* Al2O3 (space group R-3m): DFT-r2SCAN shear elastic modulus 49 GPa, modulus of elasticity 123 GPa [observed: Al2O3 (corundum, R-3c): shear modulus 163.2 GPa (298 K, isotropic average); Al2O3 (phase not stated): Young's modulus 400 GPa (bulk value)]
* U4Co3Ni (space group R3m): DFT-r2SCAN shear elastic modulus 118 GPa, modulus of elasticity 291 GPa
* full-Heusler ScPd2Pb: DFT-r2SCAN shear elastic modulus 27.4 GPa, modulus of elasticity 77 GPa
* BaVO3 (space group Pm-3m): DFT-r2SCAN shear elastic modulus 109 GPa, modulus of elasticity 274 GPa
* LiScGaZr2N5 (space group P3m1): DFT-r2SCAN shear elastic modulus 91 GPa, modulus of elasticity 227 GPa
* NaRuO2F2 (space group P-421m): DFT-r2SCAN shear elastic modulus 30 GPa, modulus of elasticity 82 GPa
* Co2CrOsO6 (space group R-3): r2SCAN+U shear elastic modulus 99 GPa, modulus of elasticity 256 GPa
* Tl2OsCOBr2F3 (space group P2_1/c): r2SCAN+rVV10 shear elastic modulus 7 GPa, modulus of elasticity 19 GPa